AsNiO₃ (#167); DFT (PBEsol) (remark: not the ground state); V/N: 11 Å3/atom
SnGeSiSe₆ (#3), biaxially strained by +0.8% in the (100) plane; DFT (PBEsol); V/N: 36 Å3/atom
La₅Sb₃ (#193), same cell size and shape as La₅Pb₃; PBE+D3(BJ); calculated bandgap energy: 0.0 eV
NiTeO3F (P21/c); PBE+U; net magnetic moment μ: 0.0 μB/atom
PtNiAl₂ (#4), under biaxial strain of +1.6% in the (010) plane, other dimensions fixed; DFT (PBEsol); energy relative to the unstrained structure: 8.371 meV atom⁻¹; mean in-plane stress (negative in compression): 6.135 GPa
Cs2Ni2Cl3I3 (Cm), +1% uniaxial strain along [001], other dimensions held; DFT (PBE); net magnetic moment μ: 0.4 μB/atom
Mn₂SSe (#156); BLYP (remark: not the ground state); net magnetic moment μ: 2.5 μB/atom
AlInPAs (#160), biaxially strained by +0.8% in the (112̄0) plane; DFT (PBE); V/N: 25 Å3/atom
Al₂PAs (#156), uniaxial [112̄0] strain of +1%; GFN1-xTB (tight binding); V/N: 22 Å3/atom
KB₂C₆ (#38); PW91; calculated bandgap energy: 0.0 eV
TiPO₃, two-dimensional (2D) nanosheet; DFT (PBEsol); electronic density of states at the Fermi level N(EF): 0.323 states/eV per atom; spin polarization near the Fermi level: -66.03 %; largest atomic spin magnetic moment: 0.596 μB
zincblende CdSe, biaxially strained by +2% in the (001) plane; DFT (PBEsol); harmonic mean of the directional hole effective masses: 0.101 m₀; energy relative to the unstrained structure: 2.824 meV atom⁻¹; mean in-plane stress (negative in compression): 0.841 GPa [expt.: unstrained CdSe (P63mc): hole mass = 0.6 m_e]
MgCd2ZnO4 (P3m1); SevenNet-l3i5 (machine-learned potential); incompressibility: 105 GPa
Ga₂AlPAs₂ (#156), uniaxial [0001] strain of +2.4%; DFT (PBE); avg. transverse strain εT: -0.402 %
In₂GaAl₃N₆ (#8), biaxially strained by -0.75% in the (001) plane; PBE+D3 (remark: doubtful); harmonic mean of the directional hole effective masses: 0.600 m₀
MnB₂ (#191); DFT (r2SCAN) (remark: not the ground state; doubtful); C44: 88.38 GPa; Poisson's ratio (Voigt–Reuss–Hill average): 0.217; isotropic aggregate VP: 7.568 km s⁻¹; transverse acoustic velocity vT in polycrystalline form: 4.551 km s⁻¹; Debye temperature ΘD from the average sound velocity: 749.6 K [expt.: Debye temperature = 632 K (calorimetric, low-temperature specific heat)]